Simulation summary

Compound & Symmetry & Method & Band gap energy Eg at T = 300 K (phonons calculated with r2SCAN) [eV] \\
\hline
Ca2CdN2 & I4/mmm & HSE06's gap, shifted by Allen-Heine-Cardona theory (r2SCAN) and a learned potential's expansion (of a structure that only it relaxed) & 0.73 \\